Calculated properties

Crystal	System	Functional	Remark	Result
am-SiO2 with a surface OH concentration of 4.1 per nm²	N atom (in C9H24HfN3; bonded to 2 C and Hf; accepting an H bond from O) of the adsorbed product of the step O-H* + Hf(NEtMe)4 → O-Hf(NEtMe)3* + HNEtMe, surface coverage 0.69 nm⁻²	HSE06 ΔSCF on r²SCAN+rVV10 geometries	its lab check passed, but had no case like this; one small patch, and a learned potential made the glass; the surface is metastable, as it has a lower form; the product may have lower forms	BE(N 1s) relative to E_vac of the surface prior to adsorption (single-line experimental calibration) 403.73 eV
Si3N4(0001) (β phase, NH2: 6.0 nm⁻², NH: 6.0 nm⁻²)	surface N atom (bonded to H and Si, and to Si of the adsorbate; donating an H bond to N; level with the adsorbate-free surface's top heavy atom) beside the adsorbed product of the step N-H* + N-SiH3* → (N)2SiH2* + H2 (earlier: SiH3(NiPr2) binds at N-H and loses NiPr2 as HNiPr2), surface coverage 0.67 nm⁻²	r²SCAN ΔSCF on r²SCAN+rVV10 geometries	its lab check passed, but had no case like this; the product may have lower forms	BE(N 1s) relative to E_vac of the surface prior to adsorption (single-line experimental calibration) 401.15 eV; N 1s core-level shift with respect to the substrate line 0.73 eV; N 1s BE shift from the substrate line (initial-state part only) 0.20 eV; final-state (screening) contribution to the N 1s binding energy shift from the substrate line 0.53 eV